Q: What does r2SCAN meta-GGA give for cubic spinel Fe2CaO4?
A: The net spin moment is 0.00 Bohr magnetons per atom.

Task: estimate the r2SCAN+rVV10 result for TlCoO2 (I-42d).
Answer: net spin moment 0.00 Bohr magnetons per atom

Task: estimate the r2SCAN+rVV10 result for vacancy-ordered double perovskite PdCs2Br6 (Fm-3m).
Answer: net spin moment 0.00 Bohr magnetons per atom

Task: estimate the r2SCAN meta-GGA result for SrI2 (Pbca).
Answer: net spin moment 0.00 Bohr magnetons per atom

Q: What does DFT (PBE) give for ZnIr2Ta (Fm-3m)?
A: The net spin moment is 0.00 Bohr magnetons per atom.

Q: What does r2SCAN+U give for Cs2NiCrCl6 (C2/m) (remark: the magnetic order is undecided)?
A: The net spin moment is 0.20 Bohr magnetons per atom.

Q: What does r2SCAN meta-GGA give for CuAsO4 (P42/m)?
A: The net spin moment is 0.00 Bohr magnetons per atom.

Q: What does r2SCAN meta-GGA give for Li5YS4 (P21/m)?
A: The net spin moment is 0.00 Bohr magnetons per atom.

Task: estimate the r2SCAN+U result for NiPbO3 (R3c).
Answer: net spin moment 0.00 Bohr magnetons per atom

Task: estimate the r2SCAN+U+rVV10 result for MnCs2Cl4F2 (I4/mmm).
Answer: net spin moment 0.00 Bohr magnetons per atom

Q: What does r2SCAN meta-GGA give for Zr5O (P-3)?
A: The net spin moment is 0.00 Bohr magnetons per atom.

Q: What does DFT (PBE) give for Mn2LaAs2 (I4/mmm)?
A: The net spin moment is 0.00 Bohr magnetons per atom.